{"compound": "LiF (100) surface", "system": "ligand transfer F* + SiH4 → H* + SiH3F, which hands H to a top Li atom (originally bonded to 5 F), periodic surface cell, 1.18 nm² in area", "method": "r²SCAN+rVV10", "remark": "the product has a lower form", "zero-point vibrational energy correction to the overall reaction energy, separated reactants to separated products [eV]": 0.03}
{"compound": "bare cubic TaN(100), distorted", "system": "etch step Cl2(g) → 2 Cl (each on 1 Ta) (Cl2 breaking its Cl-Cl bond), 1.54 nm² cell", "method": "r²SCAN+rVV10", "remark": "its electronic state is in doubt; the ideal slab's distortion is peculiar to this cell", "zero-point vibrational energy correction to the reaction energy, separated reactants to product [eV]": 0.05}
{"compound": "amorphous Ta3N5", "system": "reaction Ta-N + HCl → Ta-Cl + H-N of one molecule with one Ta-N bond, at one 2.04 Å bond picked as typical, with the attacked Ta bonded to 5 N, and the leaving N to 4 Ta at angles of 97°, 98° and 140° to the bond", "method": "r²SCAN+rVV10", "remark": "a learned potential made the glass; other bonds change too; the molecule splits at another bond first; the attacked bond doesn't fully break", "zero-point energy correction to the reaction energy (relative to the free gas and the empty glass) [eV]": 0.15}
{"compound": "Si(100) 2×1 with both atoms of every dimer bearing one I", "system": "etch step (*Si)2(*SiI)SiI + I(g) → Si-I-Si, with the radical bridging the two atoms whose bond has parted (I• breaking the Si-Si back bond), periodic surface cell, 1.18 nm² in area", "method": "r²SCAN+rVV10", "remark": "includes the strain of a crowded layer; other bonds change too; without the halogen atom's spin-orbit coupling", "zero-point vibrational energy correction to the reaction energy, separated reactants to product [eV]": 0.00}